Computed values

r2SCAN+rVV10 gives monoclinic CsCoRhSe3 (space group P21/m) an energy of formation of -0.70 eV/atom. r2SCAN+rVV10 gives C32H32CuN2O10 (space group P-1) an energy of formation of -0.32 eV/atom. r2SCAN+U predicts that cubic Cu3B7O13Cl (space group F-43c) has an energy of formation of -2.19 eV/atom. r2SCAN+rVV10 gives trigonal PbPaUS6 (space group P-31c) an energy of formation of -1.39 eV/atom. r2SCAN+rVV10 predicts that monoclinic Fr5BrF4 (space group C2/m) has an energy of formation of -2.61 eV/atom. DFT-r2SCAN gives Sc2MgPt2 (space group P4/mbm) an energy of formation of -1.08 eV/atom. DFT-r2SCAN predicts that monoclinic Ca(BF4)2 (calcium tetrafluoroborate) (space group C2/m) has an energy of formation of -3.42 eV/atom. DFT-r2SCAN predicts that cubic Y2AgGa (space group Fm-3m) has an energy of formation of -0.52 eV/atom. r2SCAN+rVV10 predicts that C11H20AuClN2 (space group C2/c) has an energy of formation of -0.16 eV/atom. DFT-r2SCAN predicts that orthorhombic HoOsB2 (space group Pnma) has an energy of formation of -0.67 eV/atom. r2SCAN+rVV10 gives monoclinic Pb2Sn3S8 (space group C2/m) an energy of formation of -0.51 eV/atom. DFT-r2SCAN predicts that tetragonal CuMgRhF6 (space group P42nm) has an energy of formation of -2.32 eV/atom. DFT-r2SCAN predicts that MgRu5Ga6 (space group Immm) has an energy of formation of -0.35 eV/atom. DFT-r2SCAN predicts that rhombohedral Y2Mg3Cu (space group R-3m) has an energy of formation of -0.08 eV/atom. DFT-r2SCAN gives LaNi2Al (space group Pmma) an energy of formation of -0.45 eV/atom. r2SCAN+U+rVV10 predicts that monoclinic Na2Mn2(C2O4)(SO3)2·2H2O (space group C2/c) has an energy of formation of -1.54 eV/atom. DFT-r2SCAN gives cubic RbBaRhF6 (space group F-43m) an energy of formation of -2.94 eV/atom. DFT-r2SCAN predicts that tetragonal Hf2MoIr (space group P4/mmm) has an energy of formation of -0.63 eV/atom. r2SCAN+U gives trigonal Rb3Pb2CoF9 (space group P-3m1) an energy of formation of -2.66 eV/atom. r2SCAN+rVV10 gives rhombohedral Ca3Y3ScSe8 (space group R-3m) an energy of formation of -2.19 eV/atom. DFT-r2SCAN gives orthorhombic Li2CeO3 (space group Cmmm) an energy of formation of -2.81 eV/atom. DFT-r2SCAN gives Pd8BiTe2 (space group Cm) an energy of formation of -0.27 eV/atom. r2SCAN+rVV10 predicts that trigonal KSmMgCl6 (space group P-31c) has an energy of formation of -2.45 eV/atom. DFT-r2SCAN gives TmPdSn (space group P-62m) an energy of formation of -0.98 eV/atom. DFT-r2SCAN gives orthorhombic Ca4Pt3Ge (space group Pmm2) an energy of formation of -0.90 eV/atom. DFT-r2SCAN predicts that MgNiSn (space group Pnma) has an energy of formation of -0.28 eV/atom. DFT-r2SCAN gives orthorhombic Na3TaS4 (sodium tetrathiotantalate) (space group Fdd2) an energy of formation of -1.35 eV/atom. r2SCAN+U predicts that trigonal Ba3CuFe2O9 (space group P-3m1) has an energy of formation of -1.95 eV/atom. DFT-r2SCAN gives Na2AmIO6 (space group R-3) an energy of formation of -1.64 eV/atom. DFT-r2SCAN predicts that orthorhombic Sr2TaN3 (space group Cmc21) has an energy of formation of -1.36 eV/atom. DFT-r2SCAN gives orthorhombic WCrB (space group Pmma) an energy of formation of -0.28 eV/atom. DFT-r2SCAN predicts that monoclinic NiPd6Cu (space group C2/m) has an energy of formation of -0.02 eV/atom.